Relaxed structures from a DFT study of a free-standing 0.39 nm thick (101) film of Ta2Si (I4/mcm); 6 atomic layers, both faces Ta-terminated and cut 0.34 Å above the next Si layer

They can include metastable forms, forms that only their symmetry keeps from distorting, and reference structures, such as a clean host or a free molecule. Many lattices were held, and may come from another functional.

A film (2 Si and 4 Ta atoms), relaxed in PBEsol:
6
Lattice="5.0425 0 0 1.2677 4.8805 0 0 0 17.6" pbc="T T F"
Si 5.685 4.467 7.619
Ta 0.769 1.863 7.7
Ta 3.222 3.71 8.373
Ta 3.088 1.171 9.227
Ta 5.541 3.018 9.9
Si 0.625 0.414 9.981

A film (2 Si and 4 Ta atoms), relaxed in r2SCAN:
6
Lattice="5.0425 0 0 1.2677 4.8805 0 0 0 17.6" pbc="T T F"
Si 5.671 4.46 7.601
Ta 0.755 1.864 7.693
Ta 3.213 3.712 8.367
Ta 3.097 1.169 9.233
Ta 5.555 3.017 9.907
Si 0.64 0.421 9.999
